First-principles data

formula	symmetry	system	functional	remark	substitution energy [eV]
BaCaTi₂O₆	Amm2	Pb substitutional on Ba (Pb_Ba), 1 in 4	GGA-PBEsol	-	4.21
rhombohedral NaNbO₃	R3c	Cd substitutional on Na (Cd_Na), 1 in 8	PET-MAD-S 1.6 (machine-learned potential)	-	2.28
Li₄Cl₃Br	Cmmm	Te substitutional on Br (Te_Br), 1 in 4	PET-OMat-S (machine-learned potential)	-	3.14
CaF2-type NiSi₂	-	Bi substitutional on Si (Bi_Si), 1 in 16	revTPSS	doubtful: it includes the strain energy of another functional's geometry	3.01
WMoS₃Se	P3m1	Ta substitutional on W (Ta_W), 1 in 4	r²SCAN	doubtful: it includes the strain energy of another functional's geometry	-0.97
LiBe₂PbGe	P4/nmm	As substitutional on Ge (As_Ge), 1 in 6	WC	doubtful: it includes the strain energy of another functional's geometry	-0.01
MgAl₂SiO₆	P3̄m1	Au substitutional on Mg (Au_Mg), 1 in 4	PBE+D3(BJ)	-	8.74
HfZr2TiO8	P2	S substituting for O (site 2 of 4), 1 in 32	GGA-PBEsol	-	4.29
Ta4SeS	P4mm	P substituting for S, 1 in 4	GGA-PBEsol	-	0.15
perovskite-type LaRh₃B	-	P substitutional on B (P_B), 1 in 8	r²SCAN	-	-0.77
CsMn₂P₂	I4/mmm	Ba substitutional on Cs (Ba_Cs), 1 in 5	SevenNet-0 (machine-learned potential)	-	-1.17
TiPdGe	P6̄2m	Sb substitutional on Ge (Sb_Ge) (next to 6 Pd and 3 Ti), 1 in 9	PET-OMAD-S (machine-learned potential)	-	0.67
TiP-type HfP	-	S substitutional on P (S_P) (site 2 of 2), 1 in 16	GGA-PBEsol	-	-0.11
Na₂MoO₄	I4₁/amd	F substitutional on O (F_O), 1 in 16	GGA-PBE	doubtful: it includes the strain energy of another functional's geometry	0.66
HgZnS2	Cm	Se substituting for S (site 3 of 6), 1 in 18	LDA	doubtful: it includes the strain energy of another functional's geometry	0.25
MgCd₄O₅	C2/m	Au substitutional on Cd (Au_Cd) (site 2 of 2), 1 in 12	GGA-PBE	doubtful: it includes the strain energy of another functional's geometry	3.29
WMoCuAl₅	P4/mmm	Cr substitutional on W (Cr_W), 1 in 4	GGA-PBEsol	-	0.27
H₆AlO₄Cl	C2/c	I substitutional on Cl (I_Cl), 1 in 4	PBE+D3(BJ)	doubtful: it includes the strain energy of another functional's geometry	1.03
In₂GaAs₃	P3m1	P substitutional on As (P_As) (site 2 of 6), 1 in 18	GGA-PBEsol	-	-0.06
AlCu	R3̄m	Fe substitutional on Cu (Fe_Cu), 1 in 16	LDA	-	-0.02
rock salt HfN	-	O substitutional on N (O_N), 1 in 16	r²SCAN	-	-0.96
ZrSiC₂	R3m	Ga substitutional on Si (Ga_Si), 1 in 7	LDA	doubtful: it includes the strain energy of another functional's geometry	1.61
ZnBi₂SnO₆	R3	As substitutional on Bi (As_Bi) (site 2 of 2), 1 in 8	PET-OMat-S (machine-learned potential)	-	0.46
Pt₂Al₃	P3̄m1	Ga substitutional on Al (Ga_Al) (11-fold site), 1 in 18	MACE-MPA-0 (machine-learned potential)	-	0.61